{"compound": "rhombohedral BaNi4O8", "space_group": "R-3m, no. 166", "method": "r2SCAN+U", "G [GPa]": 46, "elastic modulus (E) [GPa]": 119}
{"compound": "tetragonal Ti2TaGe2", "space_group": "P4/mbm, no. 127", "method": "DFT-r2SCAN", "G [GPa]": 98, "elastic modulus (E) [GPa]": 244}
{"compound": "monoclinic CdSe2O5", "space_group": "C2/c, no. 15", "method": "DFT-r2SCAN", "G [GPa]": 16, "elastic modulus (E) [GPa]": 41}
{"compound": "monoclinic GaVO2", "space_group": "C2/m, no. 12", "method": "r2SCAN+U", "G [GPa]": 78, "elastic modulus (E) [GPa]": 196}
{"compound": "K2Cu5Te5", "space_group": "Cmcm", "method": "DFT-r2SCAN", "G [GPa]": 12, "elastic modulus (E) [GPa]": 32}
{"compound": "tetragonal Zr8SnSi7O32", "space_group": "I-4, no. 82", "method": "DFT-r2SCAN", "G [GPa]": 90, "elastic modulus (E) [GPa]": 241}
{"compound": "ScSnO", "space_group": "P4/nmm", "method": "DFT-r2SCAN", "G [GPa]": 34, "elastic modulus (E) [GPa]": 91}
{"compound": "TaMoTe4", "space_group": "Pmn21", "method": "DFT-r2SCAN", "G [GPa]": 18, "elastic modulus (E) [GPa]": 47}
{"compound": "orthorhombic Mg2SnSe4", "space_group": "Pnma, no. 62", "method": "DFT-r2SCAN", "G [GPa]": 23, "elastic modulus (E) [GPa]": 60}
{"compound": "orthorhombic La2Pd4Al3", "space_group": "Cmce, no. 64", "method": "r2SCAN+rVV10", "G [GPa]": 33, "elastic modulus (E) [GPa]": 89}
{"compound": "monoclinic Co2Ir", "space_group": "Cm, no. 8", "method": "r2SCAN+rVV10", "G [GPa]": 126, "elastic modulus (E) [GPa]": 327}
{"compound": "monoclinic Ba2SrMoO6", "space_group": "C2/m, no. 12", "method": "DFT-r2SCAN", "G [GPa]": 35, "elastic modulus (E) [GPa]": 96}
{"compound": "Ti4GeN3", "space_group": "P63/mmc", "method": "DFT-r2SCAN", "G [GPa]": 140, "elastic modulus (E) [GPa]": 347}
{"compound": "triclinic HfIr7N16", "space_group": "P1, no. 1", "method": "DFT-r2SCAN", "G [GPa]": 171, "elastic modulus (E) [GPa]": 437}
{"compound": "tetragonal NaCuIn2Te4", "space_group": "I-4, no. 82", "method": "r2SCAN+rVV10", "G [GPa]": 10, "elastic modulus (E) [GPa]": 28}
{"compound": "tetragonal AuInI4", "space_group": "I-4, no. 82", "method": "r2SCAN+rVV10", "G [GPa]": 6, "elastic modulus (E) [GPa]": 15}